We ran HSE06 hybrid DFT on Cd2HgSSe2 (space group P3m1) and found that its calculated bandgap energy is 0.85 eV. We ran PET-MAD-S 1.6 (machine-learned potential) on RhPdZnGa(110) surface (space group F-43m) (4.2-Å-thick slab) and found that its surface energy σ is 1.49 J/m². When Nb6Mo5Ru(001) surface (space group Immm) (20.3-Å-thick slab) is calculated with HISS (remark: doubtful: it includes the strain energy of another functional's geometry), the surface energy σ is 3.20 J/m². We ran DFT (PBEsol) on Fe at the Ni position in LaNi2Ga (space group R-3m) (1/16 substitution) and found that its D(E) averaged from about 0.4 eV below to about 0.4 eV above EF is 0.739 states/eV per atom. When Pd2Ge (space group I4/mmm) is calculated with PBEsol+DMFT, the largest long-lived d-shell local moment in the paramagnetic state is 0.000 μB and the maximum equal-time d-shell moment is 0.754 μB. We ran DFT (PBEsol) on CsUHfTe5 (space group Pmma) and found that its magnetic moment per atom is 0.23 μB per atom. When KSrBr3(100) surface (space group Cmcm) (8.8-Å-thick slab) is calculated with vdW-DF-C09, the VBM depth below vacuum is 6.03 eV. When FeCo7(11-20) surface (space group P-6m2) (6.1-Å-thick slab) is calculated with PET-OMat-S (machine-learned potential), the surface energy σ is 2.55 J/m². When a neutral Mo antisite on the Co site in Mo2CoNi (space group I4/mmm) (cell size N_atoms = 32) is calculated with r2SCAN meta-GGA, the D(E) averaged from about 0.4 eV below to about 0.4 eV above EF is 0.692 states/eV per atom, the spin polarization ratio near the Fermi energy is 16.47 % and the largest local spin magnetic moment μ_spin is 1.459 μB. When the (100) surface of TiFePt2 (space group I4/mmm) (7.7 Å film) is calculated with r2SCAN meta-GGA (remark: doubtful), the surface energy σ is 2.48 J/m². We ran DFT (PBEsol) on Th3P4-type Pa3As4 and found that its D(E) averaged from about 0.4 eV below to about 0.4 eV above EF is 1.611 states/eV per atom. When Zr4Ta2C5 (space group C2/m) is calculated with MACE-MPA-0 (machine-learned potential), the formation energy per atom is -0.83 eV per atom. When ScAu8Ga2 (space group C2/m) is calculated with PET-OMat-S (machine-learned potential) (remark: without LO-TO splitting), the top zone-centre optical mode is 214 cm^-1. When a two-dimensional (2D) nanosheet of PdSe6I2 (space group P-1) (layer number N = 1) is calculated with EV93, the VBM depth below vacuum is 5.34 eV. We ran TASK on the (10-10) surface of GaBiTe2 (space group R-3m) (7.6 Å film) and found that its VBM depth below vacuum is 4.63 eV. When LaRh4Sn6 (space group I-42m) is calculated with r²SCAN+SOC (remark: doubtful: it includes the strain energy of another functional's geometry), the formation energy per atom is -0.63 eV per atom. We ran AM05 on a neutral La vacancy (site 1 of 2) in La3ScSn12 (space group P4/mmm) (32-atom cell) and found that its D(E) averaged from about 0.4 eV below to about 0.4 eV above EF is 0.558 states/eV per atom. We ran PBEsol+U on CaMnF5 (space group C2/c) (remark: not the ground state) and found that its largest local spin magnetic moment μ_spin is 3.818 μB. When Zr substituting for Y (16-fold site) in Y3Cu7Zn2 (space group C2/m) (1 in 9) is calculated with DFT (PBEsol), the substitution energy E_sub is 0.40 eV. When VMn5Ga4(110) surface (space group P4/mmm) (4.0-Å-thick slab) is calculated with r2SCAN meta-GGA (remark: doubtful: it includes the strain energy of another functional's geometry), the surface energy σ is 1.16 J/m². When Ni3AsS(110) surface (space group Pmc21) (9.5-Å-thick slab) is calculated with optB88-vdW, the D(E) averaged from about 0.2 eV below to about 0.2 eV above EF is 0.762 states/eV per atom. When a two-dimensional (2D) nanosheet of ZrTaSn2Se8 (space group P2/m) (thickness of 2 layers) is calculated with HSE06+D3(BJ) (remark: doubtful: the cells may differ in a second way, such as a distortion that only some of them made, so their differences needn't come from the stated change), the WF is 5.53 eV. We ran r²SCAN+rVV10 on Cl substituting for Te (site 1 of 7) in TiMo3STe7 (space group Pm) (1 in 14) and found that its substitution energy E_sub is -0.38 eV. When the neutral Y self-interstitial in Y2Ge3 (space group Immm) (cell size N_atoms = 25) is calculated with DFT-LDA, the D(E) averaged from about 0.4 eV below to about 0.4 eV above EF is 0.466 states/eV per atom.